First-principles data

Calculations on a two-dimensional crystal of PtSeTe (two layers, parallel, Te over Te) with HSEsol yield a calculated band gap of 0.0 eV.

With r²SCAN, we obtain for Cd2Hg2S3Se in Pmm2 (2 + 2 superlattice) a calculated band gap of 0.3 eV.

With PBE+D3(BJ), we obtain for a sheet of NbS2 (two layers, parallel, S over S) a calculated band gap of 0.0 eV.

Calculations on Sr2MnWO6 in Fm-3m with PBE yield a calculated band gap of 0.0 eV.

Calculations on a sheet of B2CTe (two layers, turned 180°, B over B) with PBEsol yield a calculated band gap of 0.0 eV.

Calculations on PtAu in Cmmm (3 + 3 superlattice) with PBEsol yield a calculated band gap of 0.0 eV. Measurements on Au0.5Pt0.5 (alloy) find a band gap of 0 eV (metallic, no gap).

Calculations on niobium tetratelluride in P4/mcc with HSE06 yield a calculated band gap of 0.0 eV. Experimentally, it has a band gap of 0 eV (metallic, no gap).

With PBEsol, we obtain for TiVSiGe in Pmmn (1 + 1 superlattice) a calculated band gap of 0.0 eV.